DFT results

* GeV₇ [Pm3̄]: DFT (r2SCAN) average V Bader charge 0.20 e, average Ge Bader charge -1.40 e
* NiO₆PoRa₂ [R3̄m]: r2SCAN+U average Ra Bader charge 1.66 e, average Ni Bader charge 1.33 e, average Po Bader charge 2.91 e, average O Bader charge -1.26 e
* Br₁₂CaSr₅ [C2/m]: r2SCAN+rVV10 average Sr Bader charge 1.59 e, average Ca Bader charge 1.58 e, average Br Bader charge -0.79 e
* CuGaLaNi [R3m]: DFT (r2SCAN) average La Bader charge 1.39 e, average Ni Bader charge -0.66 e, average Cu Bader charge -0.51 e, average Ga Bader charge -0.22 e
* CaPdSr [Pnma]: DFT (r2SCAN) average Sr Bader charge 1.15 e, average Ca Bader charge 1.22 e, average Pd Bader charge -2.38 e
* Mn₄PdV₅ [P4/mmm]: DFT (r2SCAN) average V Bader charge 0.67 e, average Mn Bader charge -0.58 e, average Pd Bader charge -1.05 e
* CaCuZn [Pnma]: DFT (r2SCAN) average Ca Bader charge 1.34 e, average Cu Bader charge -0.82 e, average Zn Bader charge -0.52 e
* Br₃LaNPu [C2/m]: r2SCAN+rVV10 average La Bader charge 1.95 e, average Pu Bader charge 1.80 e, average N Bader charge -1.68 e, average Br Bader charge -0.69 e
* HgSe₃Zn₂ [Cc]: r2SCAN+rVV10 average Hg Bader charge 0.43 e, average Zn Bader charge 0.83 e, average Se Bader charge -0.70 e
* Mg₈ScY₂ [C2/m]: DFT (r2SCAN) average Y Bader charge 0.92 e, average Sc Bader charge 0.75 e, average Mg Bader charge -0.32 e
* NbNiCuIn [F-43m]: DFT (r2SCAN) average Nb Bader charge 1.03 e, average Ni Bader charge -0.68 e, average Cu Bader charge -0.47 e, average In Bader charge 0.12 e
* FeMo₂NbSe₈ [Pmm2]: r2SCAN+rVV10 average Fe Bader charge 0.68 e, average Nb Bader charge 1.57 e, average Mo Bader charge 1.07 e, average Se Bader charge -0.55 e
* TlGaTeO6 [P-31c]: DFT (r2SCAN) average Tl Bader charge 1.78 e, average Ga Bader charge 2.03 e, average Te Bader charge 3.43 e, average O Bader charge -1.21 e
* CuPrSb₂ [P4/nmm]: DFT (r2SCAN) average Pr Bader charge 1.53 e, average Cu Bader charge -0.08 e, average Sb Bader charge -0.73 e
* BiLaO₃ [C2/c]: DFT (r2SCAN) average La Bader charge 2.17 e, average Bi Bader charge 1.76 e, average O Bader charge -1.31 e
* P₃Pt₄Sr₂ [I4̄m2]: DFT (r2SCAN) average Sr Bader charge 1.43 e, average Pt Bader charge -0.53 e, average P Bader charge -0.25 e